PbSe₂ [I4/mcm] | G0W0@r²SCAN | G0W0/r2SCAN relative band narrowing at E_F -20 % | G0W0 occupied bandwidth (r2SCAN starting point) 6.10 eV | G_0W_0(r²SCAN) QP spectral weight Z at the Fermi energy 0.751
Se₂Ta₂Te [P2₁/m] | G0W0@r²SCAN | G0W0/r2SCAN relative band narrowing at E_F -1 % | G0W0 occupied bandwidth (r2SCAN starting point) 7.33 eV | G_0W_0(r²SCAN) QP spectral weight Z at the Fermi energy 0.691
TlHfTe2 [R-3m] | G0W0@r²SCAN | G0W0/r2SCAN relative band narrowing at E_F -3 % | G0W0 occupied bandwidth (r2SCAN starting point) 8.47 eV | G_0W_0(r²SCAN) QP spectral weight Z at the Fermi energy 0.692
CaNaO₆Ta₂ [R32] | G0W0@r²SCAN | G0W0/r2SCAN relative band narrowing at E_F 5 % | G0W0 occupied bandwidth (r2SCAN starting point) 0.61 eV | G_0W_0(r²SCAN) QP spectral weight Z at the Fermi energy 0.637